BaCa2Sb2 (Cmc21, orthorhombic); PBE+D3; ΔH_f -1.1 eV atom⁻¹